## Cu2CoAl2 in I4/mmm
TASK results
net magnetization: 0.32 μB per atom

## MgY2Ni9 in R3m, -0.75% biaxial strain in the (10-10) plane
HSE06 results
net magnetization: 0.27 μB per atom

## CuBr2 in Pa-3
LDA results
electronic density of states near the Fermi level (within about 0.4 eV): 1.014 states/eV per atom

## Mo2STe3 in P-3m1, P3m1 site ordering, fraction of unlike pairs = 14%
rev-vdW-DF2 results
average volume per atom: 23.4 A^3/atom

## Mn-Co-Al compound MnCo4Al5 in P4/mmm, ε_[100] = +1.5%, uniaxial
PBEsol+SOC results
theoretical VBM–CBM gap: 0.00 eV

## SrCuSb (strontium copper antimonide) in P63/mmc
vdW-DF3-opt1 results
average volume per atom: 25.3 A^3/atom

## Sc-Al-Co compound Sc2AlCo3 in R-3m, lattice parameters set to Sc2FeCo3 values
HSE06 results
theoretical VBM–CBM gap: 0.00 eV

## Ba2Bi2O5 (barium bismuth oxide) in P21/c
HSE06 results
threshold energy for strong absorption (10 per micrometer): 3.986 eV
reflectance (589 nm): 14.81 %
589 nm refractive index: 2.251
extinction coefficient at 589 nm: 0.000
193 nm refractive index: 2.229
extinction coefficient at 193 nm: 1.329

## Ti8Co6PdPt in P2/m
PBEsol+DMFT results
theoretical VBM–CBM gap: 0.00 eV

## LaTiAgN (lanthanum titanium silver nitride) in Cmcm
SevenNet-l3i5 (machine-learned potential) results
E_form: -0.91 eV/atom

## RbCuC2 (rubidium copper carbide) in P42/mmc
LDA results
remark: doubtful: it relaxed to a cell whose proportions differ from the given one's by over 8%
elastic stiffness c13: 16.69 GPa
elastic stiffness c33: 23.27 GPa
elastic stiffness c44: 3.83 GPa
isotropic Poisson ratio (VRH): 0.313

## Co-Au compound Co7Au in Fm-3m, lattice parameters set to Co7Cu values
PBEsol results
remark: doubtful: two programs disagree under PBEsol
elastic stiffness c11: 405.0 GPa
elastic stiffness c12: 264.7 GPa
isotropic Poisson ratio (VRH): 0.316

## Sn2BiNbO6 (tin bismuth niobium oxide) in R3, ε_[11-20] = +4.5%, uniaxial
GW (G0W0 from r2SCAN) results
theoretical minimum vertical band gap: 3.742 eV

## TiNb4 in I4/m
LDA results
electronic density of states near the Fermi level (within about 0.2 eV): 1.621 states/eV per atom

## V4N3 (vanadium nitride) in I4/mmm
PBEsol+DMFT results
largest long-lived d-shell local moment in the paramagnetic state: 0.323 μ_B
instantaneous d-shell moment (maximum over sites): 1.802 μ_B
m*/m_band: 1.415

## Mg2Al2Se5 (magnesium aluminum selenide) in P-3m1, under 2 GPa
r2SCAN+D3(BJ) results
CBM effective mass: 0.39 m_0

## Hf3Ti3Ge2Si in P-62m
r2SCAN+rVV10 results
remark: doubtful: it includes the strain energy of another functional's geometry
E_form: -0.80 eV/atom

## Y-Pd-Al compound YPd5Al4 in P4/mmm, ε_[100] = +1.5%, uniaxial
MACE-MPA-0 (machine-learned potential) results
elastic strain energy: 0.640 meV atom⁻¹
σ_uniaxial (tensile > 0): 0.873 GPa

## Ba3Sc2HfO9 (barium scandium hafnium oxide) in P-3m1, (0001) in-plane biaxial strain of -0.5%
r2SCAN results
unit cell dimension a: 5.880 Å
c: 7.282 Å
density: 6.278 g/cc
mean NN distance: 2.247 Å
d_min(Sc–first shell): 2.093 Å
d_max from Sc to its first coordination shell: 2.104 Å

## FeMn2Si2 in Immm, on the lattice of FeTi2Si2
r2SCAN results
mean NN distance: 2.381 Å
⟨d⟩ from the Mn site to its 15 NNs: 2.880 Å

## SnHfS2Se2 in C2/m
LDA results
remark: doubtful: it includes the strain energy of another functional's geometry
E_form: -0.97 eV/atom

## Co-Ni-Cu compound CoNiCu in P4/nmm
rMGGAC results
remark: doubtful: the run may have ended in a false, metastable or unconverged electronic or spin state
net magnetization: 0.83 μB per atom

## orthorhombic CaZrO3 in Pnma, under 8 GPa
GW (G0W0 from HSE06) results
theoretical VBM–CBM gap: 6.45 eV

## Mg3Cd2ZnSe6 in P-4m2
r2SCAN results
average volume per atom: 26.5 A^3/atom

## AuNa2AsS4 in Pmn21, lattice parameters set to AgNa2AsS4 values
rev-vdW-DF2 results
theoretical minimum vertical band gap: 0.925 eV

## Co4IrRhSi2 (cobalt iridium rhodium silicide) in P-4m2
HSE06 results
remark: doubtful: it relaxed to a cell whose proportions differ from the given one's by over 8%
theoretical VBM–CBM gap: 0.00 eV

## Ta2FeIr2CoAl2 in P-4m2
MACE-MPA-0 (machine-learned potential) results
remark: doubtful: it relaxed to a cell whose proportions differ from the given one's by over 8%; without LO-TO splitting
highest-frequency Γ mode without LO–TO splitting: 302 cm-1

## LiGeP in P63mc
r2SCAN results
E_form: -0.36 eV/atom

## Fe-Co-Pd-Ni compound Fe2CoPdNi4 in P4/mmm
HSE06 results
electronic density of states near the Fermi level (within about 0.2 eV): 0.279 states/eV per atom
DOS spin polarization near EF: -42.60 %
largest on-site spin moment: 3.556 μ_B

## FePt4Ni2Pd in Pm
MGGAC results
theoretical VBM–CBM gap: 0.00 eV

## Sc3SiSe2 in C2/m, ordered C2/m structure
PBEsol results
average volume per atom: 19.8 A^3/atom

## TiMoCo3Pt3 in P-4m2, -0.75% biaxial strain in the (001) plane
PET-OMat-S (machine-learned potential) results
average volume per atom: 13.7 A^3/atom